Simulation summary

1. monoclinic HfO2 (P21/c), Hf vacancy defect, charge -1, spin 1/2, about C1 symmetry, nucleus: Hf with 7 O at 1.91 to 2.73 Å, 2.73 Å from the atom with the most spin: PBEsol on HSE06 geometries (remark: the state is in doubt; the isotropic part lacks core polarization) Hf-177 isotropic HFCC -4.88 MHz, axial part (A∥ − A_iso)/2 of the ¹⁷⁷Hf hyperfine tensor -0.23 MHz
2. HfSiO4 (I41/amd), O vacancy defect, charge +1, spin 1/2, about Cs symmetry, nucleus: Hf with 7 O at 2.06 to 2.22 Å, 3.12 Å from the atom with the most spin: PBEsol on HSE06 geometries (remark: this charge is never the stable one; the isotropic part lacks core polarization) Hf-177 isotropic HFCC -2.61 MHz, axial part (A∥ − A_iso)/2 of the ¹⁷⁷Hf hyperfine tensor 2.10 MHz
3. HfZrO4 (Pc), Ti on Hf's site, polar orthorhombic phase, Hf and Zr in alternate (001) planes, charge -1, spin 1/2, about C1 symmetry, nucleus: Hf with 7 O at 2.04 to 2.30 Å, 3.75 Å from the atom with the most spin: PBEsol on HSE06 geometries (remark: hardly checked against measurements for such a metal; the isotropic part lacks core polarization) Hf-177 isotropic HFCC 1.43 MHz, axial part (A∥ − A_iso)/2 of the ¹⁷⁷Hf hyperfine tensor 0.25 MHz